Q: What does DFT-r2SCAN give for CsCa3SiAs (space group P4/nmm, no. 129)?
A: The theoretical density is 2.98 g cm⁻³, the energy relative to competing phases is 79 meV atom⁻¹ and the atomisation energy per atom is 3.15 eV/atom.

Task: estimate the DFT-r2SCAN result for Ti3GeN (space group Cmcm, no. 63).
Answer: E_form -1.3 eV/atom

Q: What does DFT-r2SCAN give for the yttrium scandium oxide YSc2O4 (space group Cmcm, no. 63)?
A: The E_form is -3.6 eV/atom.

Task: estimate the DFT-r2SCAN result for AgScZrTiTe6 (space group P1).
Answer: mean atomic volume 32 Å3/atom

Task: estimate the DFT-r2SCAN result for a (1 0 0)-oriented Er10ZrCoNi7Bi11 surface (space group P1, no. 1) (remark: on the first side of (100), C next to Ni, H to Er and Ni).
Answer: r2SCAN E_act for CH4_ads dissociation 0.59 eV, r²SCAN barrier height Eb for dissociative chemisorption of gaseous CH4 0.37 eV, r²SCAN co-adsorption energy of adjacent CH4 fragments 0.03 eV and CH4 dissociation TS energy (r2SCAN) 0.37 eV

Q: What does DFT-r2SCAN give for Ba4As2Se (space group I-42d, no. 122)?
A: The mean atomic volume is 35 Å3/atom.

Task: estimate the DFT-r2SCAN result for Ir2Ga intermetallic (space group Pm, no. 6).
Answer: magnetization M 0.0 μB/atom

Q: What does r2SCAN+U give for the copper tantalum oxide Cu3Ta4O12 (space group Im-3, no. 204)?
A: The B0 is 220 GPa.

Q: What does DFT-HSE06 give for ordered BeGe0.5Si0.5N2 (space group Pc, no. 7)?
A: The calculated minimum direct energy gap is 6.11 eV and the calculated band gap including spin-orbit coupling is 6.07 eV.

Q: What does HSE06, of the electrons alone, at long wavelengths give for Tm2Hf2O7 (space group P1)?
A: The optical anisotropy Δn is 0.045 and the index of refraction is 1.991.

Task: estimate the DFT-r2SCAN result for the (3 0 1) face of lanthanum palladium oxide La4Pd6O19 (space group I23, no. 197).
Answer: surface energy γ 1.4 J m⁻²

Q: What does DFT-HSE06 give for Na3As (space group P63cm)?
A: The calculated minimum direct energy gap is 0.69 eV, the calculated band gap including spin-orbit coupling is 0.60 eV, the theoretical density is 2.40 g cm⁻³ and the energy relative to competing phases is -234 meV atom⁻¹.
As measured, Na3As (hexagonal, P63/mmc) has a density of 2.328 g/cm³.

Q: What does DFT-r2SCAN give for Cu3SCl2 (space group Imm2, no. 44)?
A: The magnetization M is 0.0 μB/atom.

Task: estimate the DFT-r2SCAN result for the barium platinum scandium oxide Ba2PtScO3 (space group P4/nmm, no. 129).
Answer: E_form -2.7 eV/atom

Task: estimate the DFT-r2SCAN result for a dilute Cu impurity in hafnium zirconium tungsten carbide Hf2Zr2WC5 (space group P63/mmc, no. 194).
Answer: solution enthalpy ΔH_sol of copper 2.56 eV, solution energy of Cu referenced to its chemical potential at saturation 2.56 eV, Cu solute misfit volume ΔV 10.9 Å^3 and enthalpy of solution at saturation relative to that from the pure element 0.00 eV

Task: estimate the r2SCAN+D4 result for Sb2S3 (space group R-3m, no. 166).
Answer: theoretical density 4.60 g cm⁻³
When Sb2S3 (orthorhombic, Pnma) is measured, the density is 4.61 g/cm³ (single crystal, 293 K).